Calculated properties

Ni2Pd3PtSi3 (space group Amm2), (010) facet, 5.3 Å thick film
functional: DFT (PBEsol)
density of electronic states g(E) within roughly 0.2 eV on either side of the Fermi level: 0.351 states/eV per atom

MnAlGe (manganese aluminum germanide), (100) thin film, ≈10 Å thick, Mn → Na substitution at the outermost Mn sites
functional: DFT (r2SCAN)
density of electronic states g(E) within roughly 0.2 eV on either side of the Fermi level: 0.414 states/eV per atom
spin polarization near EF: -5.83 %
maximum local spin moment: 3.053 μ_B